Calculations on the sulfur recoil atom in MoS₂ (2H polytype, coordinated by 3 Mo, 150-atom supercell, T = 0 K, r2SCAN+rVV10 lattice parameters, recoil direction about 3° from [000-1] and 128° from the direction to a bonded neighbor, impact parameter 0.2 Å with the Mo atom 4.7 Å ahead, single trajectory at a recoil energy of 8.29 eV) with r2SCAN molecular dynamics yield a distance of the primary knock-on atom (PKA) from its initial position at 4.52 fs of 0.32 Å, a distance of the primary knock-on atom (PKA) from its initial position at 6.17 fs of 0.43 Å, a distance of the primary knock-on atom (PKA) from its initial position at 7.87 fs of 0.54 Å, a distance of the primary knock-on atom (PKA) from its initial position at 11.47 fs of 0.76 Å, a distance of the primary knock-on atom (PKA) from its initial position at 17.52 fs of 1.09 Å and a distance of the primary knock-on atom (PKA) from its initial position at 27.79 fs of 1.52 Å. With r2SCAN-D4//PBE0-D3(BJ), we obtain for the gas-phase reaction InMe3(NCMe) → InMe3 + MeCN (NCMe: acetonitrile) (remark: this method missed its lab check) a bond dissociation enthalpy at 298 K of 43.1 kJ mol⁻¹. With PBEsol ΔSCF on r2SCAN+rVV10 geometries, we obtain for an O atom (in a molecule with no bond to the surface; bonded to C; one of 2 alike) of intact adsorbed CoCp(CO)2 on silanol-terminated SiO₂ (α-cristobalite, (101) face) with 4.9 single ≡Si–OH sites per nm² (adsorption density 0.61 nm⁻²) (remark: not checked against measurements) a core-level O 1s binding-energy shift (relative to O bonded to C in gaseous CoCp(CO)2) of 0.35 eV. Calculations on gaseous Ir(hfac)(C2H4)2 (name: bis(ethylene)(hexafluoroacetylacetonato)iridium) with binary-encounter-Bethe (BEB) theory on Hartree-Fock orbitals with an ωB97M-V threshold (remark: not checked against measurements; Hartree-Fock's electronic state may differ from DFT's) yield a peak electron-impact TICS of 30.6 Å² and an incident electron energy at maximum ionization cross section of 94 eV.